{"compound": "gas-phase reaction InEt2(hmds) → InEt2 + hmds", "system": "hmds: bis(trimethylsilyl)amido", "method": "ωB97M-V//PBE0-D3(BJ)", "remark": "not checked against measurements", "reaction enthalpy for bond cleavage at 298 K [kJ/mol]": 359.7, "reaction Gibbs energy, Δ_rG, at T = 298 K and p = 1 bar [kJ/mol]": 294, "reaction Gibbs energy, Δ_rG, at T = 500 K and p = 1 bar [kJ/mol]": 247, "reaction Gibbs energy, Δ_rG, at T = 700 K and p = 1 bar [kJ/mol]": 200}
{"compound": "gas-phase reaction SiCl2(NMe2)2 → SiCl2(NMe2) + NMe2", "method": "ωB97M-V//PBE0-D3(BJ)", "remark": "not checked against measurements", "reaction enthalpy for bond cleavage at 298 K [kJ/mol]": 414.8, "reaction Gibbs energy, Δ_rG, at T = 298 K and p = 1 bar [kJ/mol]": 354, "reaction Gibbs energy, Δ_rG, at T = 500 K and p = 1 bar [kJ/mol]": 313, "reaction Gibbs energy, Δ_rG, at T = 700 K and p = 1 bar [kJ/mol]": 271}